First-principles data

Task: estimate the DFT-LDA result for an isolated sheet of 1T-FeCl2 (2 ML).
Answer: work function 5.35 eV

As measured, TiN (Fm-3m) has a work function of 3.74 eV (approximate value).
Task: estimate the DFT (PBEsol) result for the (001) face of TiN (t_film = 10.6 Å).
Answer: work function 3.03 eV